Calculated properties

[optB86b-vdW] CaAg3Ga (I4mm), in the SrAg3Ga lattice: electronic DOS in a window of about ±0.2 eV centered on the Fermi energy = 0.448 states/eV per atom
[PBEsol on HSE06 bands + spin-orbit coupling] In2AlP2As (P3m1), (0001)-plane biaxial strain: -0.5%: orientation-averaged electron mobility at 300 K = 3026 cm²/Vs, average electron mobility in the strained plane at 300 K = 3076 cm²/Vs, electron mobility μ⊥ (perpendicular to the strained plane, T = 300 K) = 2926 cm²/Vs, hole mobility μh at 300 K (averaged over directions) = 214.5 cm²/Vs, hole mobility at 300 K averaged over directions in the strained plane = 272.7 cm²/Vs, hole mobility perpendicular to the strained plane at 300 K = 98.21 cm²/Vs